DFT results

Calculations on GeSi2O6 in C2 with PBEsol yield an a-axis lattice constant of 8.659 angstrom, a b-axis lattice constant of 4.922 angstrom, a c lattice constant of 5.506 angstrom, a volumetric mass density of 3.182 g/cm³, a mean nearest-neighbour distance of 1.639 angstrom and a cell angle beta (conventional cell) of 90.64 °.